{"compound": "4H-SiC(0001), with one H on each top Si atom", "system": "recoil ejection of C from the surface, kick 50° from the outward normal at a random open azimuth to the C atom, which has 4 C-Si bonds to the surface and lies 2.10 Å below the highest atom, 0.98 nm² cell at 0 K, one trajectory after a recoil of 21.06 eV", "method": "r2SCAN molecular dynamics", "normal kinetic energy of the C atom at 4.67 fs [eV]": 6.37, "normal kinetic energy of the C atom at 10.02 fs [eV]": 4.89, "normal kinetic energy of the C atom at 16.2 fs [eV]": 4.37, "normal kinetic energy of the C atom at 22.5 fs [eV]": 3.56, "normal kinetic energy of the C atom at 28.93 fs [eV]": 2.72, "normal kinetic energy of the C atom at 37.51 fs [eV]": 1.91}